According to r2SCAN meta-GGA, the substitutional Al-F pair (both on Cu sites) in copper (Fm-3m) (108-site supercell, 4.05 Å apart, on lattice sites 3.57 Å apart, sharing no host neighbours) (remark: this method missed its lab check on indium's pairs in Cu and Ag) has a binding energy Eb (positive values indicate an attractive interaction) of 0.038 eV.